I atom elimination from ICN upon gas-phase electron capture to leave the CN⁻ anion (parent molecule: cyanogen iodide) was studied in PBE0-D3(BJ)//ωB97X-D3(BJ) (remark: not checked against measurements), where its thermochemical onset at 0 K equals -0.40 eV.

a single Rh adatom at a B-type step on Rh(111) with Sn in every other edge site was studied in transition-state theory on r2SCAN+rVV10 with PBEsol's prefactor (remark: this method missed its lab check on barriers; the adatom is metastable, as it's lower once it enters or rearranges the surface; the slab's magnetism may be an artefact; the added element's arrangement is assumed), where its rate constant k(25 °C) per path for terrace hops equals 1.5e+09 s⁻¹, its rate constant k(100 °C) per path for terrace hops equals 6.6e+09 s⁻¹, its rate constant k(250 °C) per path for terrace hops equals 3.5e+10 s⁻¹ and its rate constant k(400 °C) per path for terrace hops equals 8.7e+10 s⁻¹.